Simulation summary

OH-terminated amorphous SiO2 (4.1 OH nm⁻²), reaction O-H* + HfCl4 → O-HfCl3* + HCl at a full inhibitor layer of 1,2,4-triazole (bound by triazole + OH* → C2H2N3* + H2O; 3.4 per nm²), less one molecule per cell,, supercell area of 1.45 nm² by r2SCAN+rVV10 (remark: one patch of a glass that a learned potential made; the slab has a lower form) → q_Bader of the reacting O atom at the transition state -1.51 e, q_Bader of the reacting H atom at the transition state 0.61 e, q_Bader of the reacting Hf atom at the transition state 2.54 e, q_Bader of the reacting Cl atom at the transition state -0.73 e